compound	space group	system	method	remark	result	measured
TiMnV4Mo2	Pmmn	-1.6% biaxial strain in the (001) plane	PBEsol	-	electronic density of states near the Fermi level (within about 0.4 eV) 1.069 states/eV per atom; strain energy 5.859 meV atom⁻¹; average of the two in-plane principal stresses (tension taken as positive) -4.245 GPa	-
URh2Ga2	Fmmm	-	r2SCAN	-	electronic density of states near the Fermi level (within about 0.4 eV) 0.650 states/eV per atom; max. atomic spin moment m_s 2.493 Bohr magnetons	-
Al2BN2Sb	P3m1	-	MN15-L	doubtful: the run may have ended in a false, metastable or unconverged electronic or spin state	electronic density of states near the Fermi level (within about 0.4 eV) 0.156 states/eV per atom	-
Ru6Al5Sn	Cmmm	on the lattice of Ru6Al5Ge	PBEsol	-	electronic density of states near the Fermi level (within about 0.4 eV) 0.671 states/eV per atom	-
L10 PtMn	-	+1.5% uniaxial strain along [100]	HISS	doubtful: the run may have ended in a false, metastable or unconverged electronic or spin state	electronic density of states near the Fermi level (within about 0.4 eV) 0.213 states/eV per atom; max. atomic spin moment m_s 4.510 Bohr magnetons	unstrained PtMn (P4/mmm): ordered moment 4.3 μB (for Mn, atomically ordered)
MnAl3	P42/mnm	+1.6% biaxial strain in the (001) plane, other dimensions held	PBEsol+SOC	-	electronic density of states near the Fermi level (within about 0.4 eV) 0.384 states/eV per atom; max. atomic spin moment m_s 0.992 Bohr magnetons; largest absolute orbital contribution to an atom's magnetic moment 0.015 Bohr magnetons	-
La8Y2Sb2SeS3	C2/m	-	SG4	-	electronic density of states near the Fermi level (within about 0.4 eV) 1.066 states/eV per atom	-
Sc2W2BC2	P1	-	r2SCAN	-	electronic density of states near the Fermi level (within about 0.4 eV) 0.399 states/eV per atom	-
W3ZrS7Te	P3m1	-	SOGGA	-	electronic density of states near the Fermi level (within about 0.4 eV) 0.157 states/eV per atom	-
Ti2CrCN2	Fmm2	at 8 GPa	BLYP	-	electronic density of states near the Fermi level (within about 0.4 eV) 0.315 states/eV per atom; max. atomic spin moment m_s 2.089 Bohr magnetons	-
Ti7Ni6	R-3m	-	optPBE-vdW	-	electronic density of states near the Fermi level (within about 0.4 eV) 1.273 states/eV per atom	-
Sr2NiO3F	P4/nmm	-	r2SCAN	-	electronic density of states near the Fermi level (within about 0.4 eV) 0.227 states/eV per atom; spin polarization ratio near the Fermi energy 52.97 %; shear modulus (VRH average) 56.87 GPa; Young's modulus E in the Hill approximation 146.2 GPa; c11 199.0 GPa; c12 75.78 GPa	-
MnN2Se2	C2/m	spins parallel	rev-vdW-DF2	-	electronic density of states near the Fermi level (within about 0.4 eV) 0.267 states/eV per atom; spin polarization ratio near the Fermi energy -38.68 %; max. atomic spin moment m_s 2.734 Bohr magnetons	-
Ti7C2N5	C2/m	-	LDA	-	electronic density of states near the Fermi level (within about 0.4 eV) 0.355 states/eV per atom	-
BaMgZnGa2	F222	-	optB88-vdW	-	electronic density of states near the Fermi level (within about 0.4 eV) 0.456 states/eV per atom	-
InGa5AsBi5	P3m1	-	rSCAN	-	electronic density of states near the Fermi level (within about 0.4 eV) 0.075 states/eV per atom	-